Si-I, S–Ni defect pair (S_{Si}–Ni_{i}), charge 0, atom: Ni with 1 S at 2.17 Å and 5 Si at 2.29 to 2.60 Å, part of the defect | HSE06 ΔSCF on r²SCAN geometries (remark: such values missed their lab check, which had only other elements; one k-point can split like atoms by about 0.3 eV) | ΔE_B(Ni 2p) relative to Ni_i (q = 0): 0.24 eV